Relaxed structures from a DFT study of P on Se's site next to Re on W's site in WSe2 (P63/mmc); 2H polytype, at the measured lattice

They can include metastable forms, forms that only their symmetry keeps from distorting, and reference structures, such as a clean host or a free molecule. Many lattices were held, and may come from another functional. Learned potentials proposed many of the starting structures, and made any amorphous part.

A supercell with the defect (1 P, 1 Re, 47 Se and 23 W atoms), relaxed in r2SCAN:
72
Lattice="-9.846 5.6846 0 -9.846 -5.6846 0 3.282 0 12.96" pbc="T T T"
Se -8.196 -4.739 1.568
Se -13.117 -1.899 1.57
Se -9.835 -1.899 1.569
Se -6.553 -1.898 1.568
Se -3.269 -1.895 1.565
Se -14.756 0.945 1.568
Se -11.477 0.944 1.568
Se -8.194 0.945 1.57
Se -4.911 0.946 1.569
Se -1.632 0.94 1.565
Se -9.838 3.788 1.564
Se -6.555 3.786 1.569
W -9.836 -3.793 3.234
W -6.551 -3.792 3.234
W -8.192 -0.95 3.236
W -4.909 -0.95 3.235
W -14.757 -0.949 3.236
W -11.474 -0.95 3.236
W -1.629 -0.949 3.234
W -13.114 1.894 3.235
W -9.834 1.894 3.235
W -6.552 1.892 3.236
W -3.267 1.891 3.236
W -8.194 4.734 3.234
Se -8.194 -4.74 4.899
Se -13.117 -1.898 4.902
Se -9.835 -1.898 4.901
Se -6.551 -1.898 4.901
Se -3.27 -1.898 4.901
Se -14.757 0.947 4.901
Se -11.475 0.945 4.902
Se -8.194 0.944 4.901
Se -4.911 0.945 4.901
Se -1.629 0.943 4.903
Se -9.836 3.788 4.901
Se -6.553 3.787 4.901
Se -8.211 4.753 8.018
Se -9.852 -3.798 8.071
Se -6.574 -3.798 8.07
Se -8.212 -0.955 8.061
Se -14.773 -0.937 8.058
Se -11.495 -0.947 8.065
Se -4.93 -0.948 8.063
Se -1.65 -0.941 8.062
Se -13.128 1.901 8.059
Se -9.848 1.894 8.061
Se -6.578 1.892 8.061
Se -3.295 1.9 8.058
Re -8.213 -4.776 9.711
W -13.142 -1.894 9.727
W -9.854 -1.902 9.727
W -6.573 -1.903 9.727
W -3.288 -1.896 9.728
W -8.214 0.94 9.726
W -1.66 0.949 9.726
W -14.768 0.95 9.725
W -11.494 0.953 9.728
W -4.933 0.95 9.727
W -9.813 3.815 9.716
W -6.608 3.817 9.713
P -8.208 4.753 11.287
Se -9.829 -3.821 11.372
Se -6.595 -3.824 11.374
Se -8.212 -0.955 11.394
Se -14.801 -0.946 11.389
Se -11.495 -0.948 11.394
Se -4.93 -0.947 11.396
Se -1.622 -0.946 11.387
Se -13.13 1.898 11.397
Se -9.839 1.922 11.387
Se -6.584 1.921 11.385
Se -3.295 1.898 11.395

A supercell with the defect (1 P, 1 Re, 47 Se and 23 W atoms), relaxed in HSE06:
72
Lattice="-9.846 5.6846 0 -9.846 -5.6846 0 3.282 0 12.96" pbc="T T T"
Se -8.194 -4.74 1.582
Se -13.116 -1.898 1.584
Se -9.833 -1.898 1.583
Se -6.552 -1.897 1.583
Se -3.267 -1.896 1.578
Se -14.755 0.946 1.582
Se -11.475 0.945 1.583
Se -8.194 0.945 1.583
Se -4.909 0.946 1.582
Se -1.63 0.941 1.579
Se -9.836 3.789 1.577
Se -6.553 3.786 1.584
W -9.835 -3.793 3.235
W -6.55 -3.792 3.235
W -14.756 -0.949 3.237
W -11.473 -0.95 3.237
W -8.191 -0.95 3.237
W -4.908 -0.95 3.235
W -1.627 -0.949 3.234
W -13.114 1.895 3.236
W -9.833 1.895 3.236
W -6.55 1.892 3.237
W -3.267 1.892 3.237
W -8.193 4.734 3.235
Se -8.193 -4.739 4.887
Se -13.115 -1.898 4.89
Se -9.834 -1.898 4.89
Se -6.549 -1.898 4.889
Se -3.268 -1.896 4.889
Se -14.756 0.947 4.889
Se -11.474 0.945 4.89
Se -8.193 0.945 4.89
Se -4.91 0.945 4.889
Se -1.628 0.943 4.891
Se -9.834 3.788 4.89
Se -6.552 3.787 4.889
Se -8.212 4.755 8.032
Se -9.853 -3.8 8.082
Se -6.575 -3.799 8.08
Se -8.214 -0.955 8.072
Se -14.774 -0.937 8.068
Se -11.496 -0.947 8.078
Se -4.932 -0.948 8.076
Se -1.651 -0.941 8.073
Se -13.129 1.9 8.071
Se -9.848 1.894 8.072
Se -6.58 1.892 8.072
Se -3.298 1.899 8.071
Re -8.213 -4.773 9.706
W -13.144 -1.895 9.727
W -9.854 -1.905 9.726
W -6.576 -1.906 9.726
W -3.288 -1.897 9.727
W -8.215 0.94 9.725
W -1.66 0.949 9.725
W -14.771 0.95 9.724
W -11.494 0.953 9.728
W -4.934 0.951 9.727
W -9.815 3.815 9.713
W -6.609 3.818 9.71
P -8.209 4.754 11.279
Se -9.827 -3.824 11.357
Se -6.599 -3.826 11.36
Se -8.214 -0.955 11.381
Se -14.804 -0.946 11.375
Se -11.496 -0.949 11.38
Se -4.933 -0.949 11.381
Se -1.622 -0.947 11.375
Se -13.132 1.898 11.384
Se -9.839 1.922 11.374
Se -6.586 1.923 11.371
Se -3.296 1.899 11.382

A supercell with the defect (1 P, 1 Re, 47 Se and 23 W atoms), relaxed in PBEsol:
72
Lattice="-9.846 5.6846 0 -9.846 -5.6846 0 3.282 0 12.96" pbc="T T T"
Se -8.194 -4.739 1.565
Se -13.116 -1.897 1.566
Se -9.833 -1.897 1.565
Se -6.551 -1.897 1.564
Se -3.266 -1.894 1.559
Se -14.755 0.946 1.565
Se -11.475 0.945 1.565
Se -8.193 0.946 1.566
Se -4.909 0.947 1.565
Se -1.63 0.941 1.56
Se -9.837 3.789 1.559
Se -6.553 3.787 1.565
W -9.834 -3.792 3.234
W -6.549 -3.791 3.234
W -14.755 -0.948 3.235
W -11.472 -0.949 3.236
W -8.19 -0.949 3.235
W -4.907 -0.949 3.234
W -1.626 -0.948 3.233
W -13.112 1.896 3.234
W -9.832 1.896 3.234
W -6.55 1.893 3.236
W -3.265 1.893 3.236
W -8.192 4.735 3.233
Se -8.192 -4.739 4.901
Se -13.115 -1.897 4.905
Se -9.833 -1.897 4.904
Se -6.549 -1.897 4.904
Se -3.268 -1.896 4.904
Se -14.755 0.948 4.904
Se -11.473 0.947 4.905
Se -8.193 0.946 4.904
Se -4.909 0.946 4.904
Se -1.627 0.944 4.906
Se -9.833 3.789 4.904
Se -6.552 3.788 4.904
Se -8.213 4.753 8.016
Se -9.852 -3.801 8.068
Se -6.578 -3.801 8.068
Se -8.214 -0.954 8.056
Se -14.774 -0.94 8.054
Se -11.496 -0.949 8.063
Se -4.933 -0.949 8.06
Se -1.653 -0.945 8.058
Se -13.131 1.899 8.056
Se -9.851 1.895 8.058
Se -6.579 1.892 8.059
Se -3.297 1.898 8.057
Re -8.215 -4.777 9.711
W -13.143 -1.895 9.729
W -9.854 -1.904 9.727
W -6.577 -1.905 9.727
W -3.291 -1.897 9.729
W -14.772 0.947 9.725
W -8.216 0.94 9.726
W -4.936 0.949 9.728
W -1.66 0.946 9.726
W -11.495 0.952 9.728
W -9.818 3.816 9.716
W -6.608 3.817 9.713
P -8.21 4.754 11.296
Se -9.828 -3.824 11.375
Se -6.599 -3.827 11.377
Se -8.214 -0.954 11.398
Se -14.804 -0.948 11.394
Se -11.496 -0.949 11.397
Se -4.933 -0.949 11.4
Se -1.624 -0.949 11.392
Se -13.133 1.896 11.401
Se -9.84 1.922 11.39
Se -6.586 1.922 11.388
Se -3.295 1.897 11.399

A supercell with the defect (1 P, 1 Re, 47 Se and 23 W atoms), relaxed in RPBE:
72
Lattice="-9.846 5.6846 0 -9.846 -5.6846 0 3.282 0 12.96" pbc="T T T"
Se -8.197 -4.738 1.545
Se -13.119 -1.898 1.546
Se -9.837 -1.898 1.545
Se -6.555 -1.897 1.546
Se -3.269 -1.894 1.539
Se -14.759 0.946 1.545
Se -11.478 0.945 1.546
Se -8.197 0.947 1.546
Se -4.914 0.946 1.546
Se -1.633 0.939 1.541
Se -9.842 3.79 1.539
Se -6.556 3.786 1.547
W -9.837 -3.792 3.234
W -6.552 -3.792 3.235
W -14.758 -0.948 3.236
W -11.476 -0.95 3.236
W -8.194 -0.949 3.236
W -4.909 -0.95 3.234
W -1.63 -0.949 3.234
W -13.117 1.896 3.234
W -9.835 1.896 3.235
W -6.553 1.892 3.236
W -3.269 1.892 3.236
W -8.197 4.735 3.234
Se -8.196 -4.739 4.922
Se -13.119 -1.898 4.926
Se -9.837 -1.898 4.926
Se -6.553 -1.898 4.924
Se -3.272 -1.897 4.926
Se -14.759 0.947 4.925
Se -11.477 0.946 4.924
Se -8.197 0.946 4.926
Se -4.913 0.945 4.925
Se -1.631 0.944 4.926
Se -9.837 3.789 4.926
Se -6.555 3.788 4.924
Se -9.848 -3.8 8.047
Se -6.573 -3.801 8.046
Se -8.21 -0.954 8.035
Se -14.77 -0.94 8.035
Se -11.492 -0.948 8.041
Se -4.929 -0.948 8.04
Se -1.649 -0.943 8.037
Se -13.127 1.9 8.035
Se -9.847 1.895 8.038
Se -6.575 1.893 8.036
Se -3.292 1.899 8.035
Se -8.21 4.753 7.997
Re -8.212 -4.776 9.712
W -13.139 -1.895 9.728
W -9.851 -1.903 9.726
W -6.573 -1.905 9.726
W -3.288 -1.896 9.728
W -14.768 0.948 9.725
W -8.212 0.941 9.724
W -1.657 0.946 9.726
W -11.491 0.952 9.728
W -4.932 0.95 9.727
W -9.815 3.816 9.717
W -6.605 3.817 9.714
P -8.207 4.754 11.311
Se -9.825 -3.823 11.394
Se -6.595 -3.827 11.397
Se -8.209 -0.955 11.417
Se -14.799 -0.948 11.413
Se -11.491 -0.948 11.417
Se -4.931 -0.948 11.418
Se -1.621 -0.948 11.413
Se -13.129 1.897 11.42
Se -9.836 1.923 11.41
Se -6.582 1.922 11.408
Se -3.292 1.897 11.419
